DFT results

[GGA-PBEsol] GeSb2S4 in I-4m2: heat of formation = -0.20 eV per atom